| Formula | Method | Remark | Film's out-of-plane static permittivity |
|---|---|---|---|
| trigonal GeO2(10-10) deposited on hexagonal Ru(10-11) | r2SCAN+rVV10 | this method missed its lab check | 6.44 |